First-principles data

According to r²SCAN, the molybdenum silicide Mo3Si4 (I4/mmm) has a formation enthalpy of -0.41 eV per atom.

At the GGA-PBEsol level, scandium digermanide (ScGe2) (Cmcm) shows a formation enthalpy of -0.66 eV per atom.